Calculated properties

Q: What does r2SCAN+rVV10//rev-vdW-DF2 give for the (210) surface of PdAl (space group P213) (outer planes as cut: Al/Pd/AlPd/AlPd at depths of 0.0/0.1/0.3/1.8 Å) (remark: not checked against measurements)?
A: The WF is 4.30 eV.

Q: What does optB88-vdW//rev-vdW-DF2 give for the reaction Mo(CH2CHCH2)Cp(CO)2* → MoCp(CO)2* + CH2CHCH2* on Mo(111) (remark: the same calculation in rev-vdW-DF2 missed its lab check)?
A: The transition-state energy relative to the adsorbed reactant is 0.21 eV and the TS energy vs. gas-phase reactant is -3.42 eV.

Task: estimate the scalar-relativistic r2SCAN result for the La–Ir pair (neutral atoms, isolated) (lowest electronic state found, head-on collision, vs. center-of-mass energy) (remark: not checked against measurements; r2SCAN's free La atom has a configuration that isn't the lowest in ωB97M-V; lacks spin-orbit coupling, which matters here).
Answer: minimum approach distance at an energy of 1 eV 1.719 angstrom, minimum approach distance at an energy of 3 eV 1.684 angstrom, minimum approach distance at an energy of 10 eV 1.595 angstrom, minimum approach distance at an energy of 30 eV 1.449 angstrom, minimum approach distance at an energy of 100 eV 1.232 angstrom and minimum approach distance at an energy of 300 eV 1.012 angstrom

Task: estimate the ωB97M-V//ωB97X-D3(BJ) result for Cl⁺ fragment ion production via e⁻ + WCl2Br → WClBr + Cl⁺ + 2e⁻ in the gas phase (remark: not checked against measurements; a ground state's spin is unsure).
Answer: thermodynamic threshold energy at 0 K 17.43 eV

Task: estimate the r2SCAN on r2SCAN+rVV10 geometries result for a surface Si atom (bonded to 4 O, and to N of the adsorbate; 1.5 Å below the adsorbate-free surface's top heavy atom) beside intact adsorbed Al(NMe2)3 on a-SiO2 with OH coverage of 4.1 nm⁻² (adsorbed at an areal density of 0.69/nm²) (remark: one small patch, and a learned potential made the glass; the surface is metastable, as it has a lower form; at best metastable, as a reacted form is lower).
Answer: net Bader charge of the silicon atom in the ground state 3.20 e and q_Bader(Si) with the core hole (hole charge included) 3.26 e

Q: What does r2SCAN+rVV10 give for TiCl4 adsorbed on bare TiN(100) (1.16 nm² cell)?
A: The adsorption-induced dipole moment per cell, positive if its positive end points away from the surface is -0.81 e Å, the ΔΦ is 1.21 eV, the zero-point energy correction to the adsorption energy is 0.05 eV and the entropy of adsorption in the harmonic approximation at 250 °C and 1 bar is -201 J/(mol K).

Q: What does DFT-r2SCAN give for 2 atomic planes of cubic (rock-salt) TiN(001) sandwiched between two fcc Cu(111) electrodes (bottom-to-top order, 5:3:5 commensurate interface supercell (surface cells per layer), max. strain 2.3%, layer-to-layer twist of close-packed rows 14°, then 14°, top and bottom electrodes aligned) (remark: this method missed its lab check; an idealized interface)?
A: The interface work of adhesion, TiN/top Cu is 1.48 J/m^2.

Q: What does optB88-vdW//rev-vdW-DF2 give for an adlayer of OH on Si-terminated PtSi(011) (axes b < a < c) (1.58 nm² cell) (remark: not checked against measurements)?
A: The average formation energy per adsorbate with respect to H2O and H2 gases, 0.6 adsorbates/nm² is -1.52 eV and the average formation energy per adsorbate with respect to H2O and H2 gases, 5.1 adsorbates/nm² is -1.59 eV.

Task: estimate the DD-PBE0 result for a-InGaZnO (In:Ga:Zn = 2:1:1) with one O atom replaced by N (O site with Ga–O = 1.87 Å and In–O = 2.05, 2.14 Å before defect formation) (remark: a learned potential made the glass; not checked against measurements, and a related check on crystals missed; a single hole may be bound too weakly; one site in one model).
Answer: (0/+) CTL below the CBM 1.71 eV, (−/0) CTL below the CBM 0.71 eV, (0/+) CTL above the VBM 1.27 eV and (−/0) CTL above the VBM 2.27 eV

Q: What does HSE06 on r2SCAN geometries give for a Zn atom (neighbours O at 1.94, 1.94, 1.99 and 2.27 Å; H at 1.70 Å; nearest metal In at 3.02 Å; 1.7 Å from the defect) at interstitial H (charge 0; as H on metal; nearest metals Zn at 1.7 Å, Zn at 2.8 Å, Ga at 2.9 Å, In at 3.2 Å and In at 3.3 Å) in non-crystalline In–Ga–Zn oxide with [In]:[Ga]:[Zn] = 2:1:2 (remark: a learned potential made the glass; the structure isn't a minimum in HSE06; the isotropic part lacks core polarization; this form is never the stable one in HSE06)?
A: The isotropic part of the ⁶⁷Zn hyperfine interaction is 1.1 MHz, the principal ⁶⁷Zn HFCC (smallest in magnitude) is -6.5 MHz, the ⁶⁷Zn hyperfine principal value (intermediate in magnitude) is -15.2 MHz and the largest-magnitude principal value of the ⁶⁷Zn hyperfine tensor is 25.0 MHz.

Task: estimate the RPBE on r2SCAN+rVV10 geometries result for a lone Au atom on unsupported monolayer 1H-MoS2 with one S vacancy on the upper face, under 6% in-plane biaxial tension (remark: the same calculation in r2SCAN+rVV10 missed its lab check; the highest hop lies on one face, not in the crossing).
Answer: ΔETS for atom permeation, referenced to the gas-phase atom -0.39 eV and energy difference between the penetration transition state and an adatom on the pristine sheet, positive if the transition state is higher -0.08 eV

Task: estimate the one-shot HSE06 on r2SCAN+rVV10 orbitals and geometries result for a freestanding (11-20)-oriented film of wurtzite ZnO (P63mc, 10 cation layers thick) (surface loading of 1 NH3 for every 29 Å² of each face) (remark: not checked against measurements; sensitive to the arrangement of H; the k-mesh can miss a band edge).
Answer: mean electron affinity χ of the two faces, referenced to the bulk conduction band minimum 2.79 eV

Task: estimate the r2SCAN on r2SCAN+rVV10 geometries result for a C atom (in C3H9Si; bonded to 3 H and Si; one of 3 alike) of the adsorbed product of the step O-H* + SiMe3(NMe2) → O-SiMe3* + HNMe2 on a-InGaZnO4 with OH coverage of 6.9 nm⁻² (adsorbed at an areal density of 0.86/nm²) (remark: one small patch, and a learned potential made the glass; the surface is metastable, as it has a lower form; the product may have lower forms).
Answer: net Bader charge of the carbon atom in the ground state -0.68 e, q_Bader(C) with the core hole (hole charge included) -1.40 e, adsorbate's uptake of Bader electrons in response to core ionisation (overstates the charge transfer) 0.08 and full span of initial-state C 1s XPS shifts within the set of like atoms (highest − lowest) 0.28 eV

Q: What does r2SCAN+rVV10 on rescaled rev-vdW-DF2 geometries give for RuSi(110) (CsCl prototype, Ru/Si termination) with Al on one Si site 2.1 Å deep (remark: the same calculation in rev-vdW-DF2 missed its lab check on pure metals)?
A: The reaction energy ΔE for host + Al(s) → Al-substituted host + Si(s) is -0.46 eV and the solute segregation energy (zero at the corresponding site 4.2 Å deep, negative where this site is more stable) is 0.13 eV.

Task: estimate the DFT-r2SCAN result for the asymmetric 61° grain boundary (1 -1 0 1)/(8 -3 -5 -7) in hcp Ru.
Answer: excess volume per unit interface area 0.29 angstrom and minimum Ru-Ru distance 2.36 angstrom

Q: What does r2SCAN + T-matrix and Boltzmann transport give for the Al_C defect in 4H-SiC (4H, hexagonal carbon site, -1 charge state, defect density 1e20 cm⁻³, electron-phonon scattering neglected, isotropic average) (remark: this method missed its lab check on dopants that give free carriers; the defect's scattering is probably a little low)?
A: The lattice thermal conductivity at room temperature with defect scattering from force-constant changes only is 228 W m⁻¹ K⁻¹.

Task: estimate the B2GP-PLYP-D3(BJ)//ωB97X-D3(BJ) result for gaseous YCl3(NH3) (name: amminetrichloroyttrium) (remark: not checked against measurements).
Answer: IE_v 10.78 eV, IE_ad 10.04 eV, electron affinity (vertical) 0.33 eV, adiabatic electron affinity Eea 0.57 eV and vertical detachment energy of the anion 1.23 eV

Task: estimate the DFT-r2SCAN result for the polar Pca2₁ phase of HfO2 with 3.12 cat.% Sr and compensating vacancies on 1.56% of O sites ((111) film, εxx = εyy = 0%, single SQS cell (Hf31SrO63)) (remark: not checked against measurements).
Answer: εr^S (static, mean) 21.8, out-of-plane static dielectric constant at fixed strain 22.1, average high-frequency dielectric constant ε∞ 4.65, long-axis (a) static dielectric constant, strain-clamped 19.5, ε22^S (static) 23.1 and polar-axis (c) static dielectric constant, strain-clamped 22.7

Q: What does r2SCAN+rVV10 give for the band of the Si-Cl stretch of Cl bonded to Si (one mode per cell) at the reacting site before the step Cl* + H* → HCl(g) (with both atoms from the first of two neighbouring top atoms that aren't dimerised (SiH-Cl and SiH-H); each site atom also has an outer H) on otherwise H-covered Ge(001)-2×1, with its top layer of Si (simulation cell of 2.6 nm²)?
A: The mean bond distance of the stretching bonds is 2.071 angstrom and the k∥ (Cartesian, interatomic, along the bond) is 13.8 eV/Å².

Task: estimate the DFT (LDA) result for wurtzite ZnS (stress-free, single domain) (remark: not checked against measurements).
Answer: d33 2.0 pm/V, d31 -1.3 pm/V, d15 -3.6 pm/V and d33,f of a substrate-clamped film along the c axis 1.17 pm/V

Q: What does DFT-HSE06 give for interstitial W in cubic Y2O3 (space group Ia-3) (with the pure elements as reservoirs) (remark: a lower state may be missing; an unsure finite-size correction; a hybrid suits this metal reservoir poorly; not checked against measurements)?
A: The formation energy in the +6 charge state with the Fermi level at the valence band maximum is -9.56 eV.

Q: What does DFT-PBEsol give for wz-AlN with a cation-site Gd concentration of 16.7% (ε = -1% (biaxial), (0001) film, Al40Gd8N48 SQS supercell, collective wurtzite-to-wurtzite inversion via the layered-hexagonal geometry) (remark: not checked against measurements)?
A: The ferroelectric switching barrier is 452.6 meV per formula unit and the total energy change on polarization reversal with the dopant configuration frozen is 7.3 meV per formula unit.

Task: estimate the DD-r2SCAN result for the Rh_Ga defect in wurtzite GaN (charge-state-specific ground-state geometry) (remark: not checked against measurements).
Answer: lowest eigenvalue of the elastic dipole tensor in charge state +1, with the Fermi level at the VBM (positive for lattice expansion) -1.1 eV, intermediate principal component of the defect elastic dipole in charge state +1, Fermi energy at the valence-band maximum, positive for a defect that expands the host 3.5 eV and maximum principal elastic dipole, charge +1, EF − E_VBM = 0 (positive for expansion) 10.3 eV

Q: What does transition-state theory on rev-vdW-DF2//r2SCAN+rVV10 give for the reaction Hacac → acac* + H* (by O-H scission; Hacac = acetylacetone (enol)) on clean Cu(111) (surface cell area 0.88 nm², p = 10 Pa) (remark: this method missed its lab check on sticking probabilities)?
A: The Arrhenius activation energy at 250 °C, relative to the adsorbed state is 0.90 eV, the log k (base 10, k in s⁻¹) for the surface reaction from the adsorbed state at 250 °C is 4.0, the lg(k_rev/s⁻¹), T = 250 °C is 5.1 and the log10 of the reaction probability at 250 °C is -8.1.